According to DFT (r2SCAN), NaKCs4At6 (C2/m) has a mixing enthalpy with respect to P-3m1 Cs2KAt3 and P-3m1 Cs2NaAt3 of 1.907 meV per atom.